Computed values

## Cs2Sn2Se3 in P-1
r2SCAN+rVV10 results
heat of formation: -0.90 eV atom⁻¹

## Cs4Ag3F10 in I4/mmm
DFT (r2SCAN) results
heat of formation: -2.17 eV atom⁻¹

## SrV2O4 in Pmmn
r2SCAN+U results
heat of formation: -2.75 eV atom⁻¹

## BeSb2F12 in P1
r2SCAN+rVV10 results
heat of formation: -2.66 eV atom⁻¹

## Li3USn2Te6 in C2/m
r2SCAN+rVV10 results
heat of formation: -0.76 eV atom⁻¹

## Ca3LaBi3 in P213
r2SCAN+rVV10 results
heat of formation: -1.15 eV atom⁻¹

## Y6CSe5 in C2/m
DFT (r2SCAN) results
heat of formation: -1.85 eV atom⁻¹

## La6AuZn2 in Fmmm
DFT (r2SCAN) results
heat of formation: -0.34 eV atom⁻¹

## Tl2AcNp3O12 in R-3m
DFT (r2SCAN) results
heat of formation: -2.70 eV atom⁻¹

## Ba7Cu3H17 in P31c
DFT (r2SCAN) results
heat of formation: -0.52 eV atom⁻¹

## InZrS2 in R3m
DFT (r2SCAN) results
heat of formation: -1.30 eV atom⁻¹

## Ba3Zn in Cmcm
r2SCAN+rVV10 results
heat of formation: -0.07 eV atom⁻¹

## KLi2Cu3As2 in R-3m
DFT (r2SCAN) results
heat of formation: -0.42 eV atom⁻¹

## SrVF7 in P21/m
DFT (r2SCAN) results
heat of formation: -3.34 eV atom⁻¹

## La2NiCu3Si4 in P-4m2
DFT (r2SCAN) results
heat of formation: -0.65 eV atom⁻¹

## MgAgAu2 in I-4m2
DFT (r2SCAN) results
heat of formation: -0.35 eV atom⁻¹

## CsNiPO4·6H2O in F-43m
r2SCAN+U results
heat of formation: -1.43 eV atom⁻¹

## C6H6Cl3N3O2 in P21/c
r2SCAN+rVV10 results
heat of formation: -0.34 eV atom⁻¹

## Ac2Mn2As2O3 in I4/mmm
DFT (r2SCAN) results
heat of formation: -2.18 eV atom⁻¹

## NaNpBr4 in Imma
r2SCAN+rVV10 results
heat of formation: -1.82 eV atom⁻¹

## Zr3Ti2Ir3 in P63/mcm
DFT (r2SCAN) results
heat of formation: -0.87 eV atom⁻¹

## ThRhSn in P-62m
DFT (r2SCAN) results
heat of formation: -0.98 eV atom⁻¹

## CaRh5P2 in Immm
DFT (r2SCAN) results
heat of formation: -0.79 eV atom⁻¹

## Sr2Ag3Al5 in Ibam
DFT (r2SCAN) results
heat of formation: -0.28 eV atom⁻¹

## tetragonal CeNbO4
r2SCAN+U results
heat of formation: -3.51 eV atom⁻¹

## Fr3Pu2Cl8 in P-1
r2SCAN+U results
heat of formation: -2.32 eV atom⁻¹

## GaAl in I41/amd
DFT (r2SCAN) results
heat of formation: 0.10 eV atom⁻¹

## LaScAu2 in P4/mmm
DFT (r2SCAN) results
heat of formation: -0.84 eV atom⁻¹

## La5Ge3F in I4/mcm
DFT (r2SCAN) results
heat of formation: -1.36 eV atom⁻¹

## Bi3TaO7 in C2221
DFT (r2SCAN) results
heat of formation: -1.90 eV atom⁻¹

## Cu9ZnAl2 in P4/mmm
DFT (r2SCAN) results
heat of formation: -0.15 eV atom⁻¹

## CsMoF5 in C2/c
r2SCAN+U results
heat of formation: -2.92 eV atom⁻¹